First-principles data

Q: What does r²SCAN+rVV10 give for an m-Hf0.5Zr0.5O2 (111) slab in vacuum (P21/c, 5 cation layers) (Hf and Zr in alternate planes, with 1 × (O replaced by 2 F) on each face per 49 Å² cell) (remark: not checked against measurements)?
A: The mean d(M–O_3c) on the higher-E_vac face is 2.16 Å, the average Bader charge of 3-fold cation-coordinated oxygen at the higher-vacuum-level surface is -1.33 e, the mean d(M–O_4c) on the higher-E_vac face is 2.20 Å and the average Bader charge of 4-fold cation-coordinated oxygen at the higher-vacuum-level surface is -1.35 e.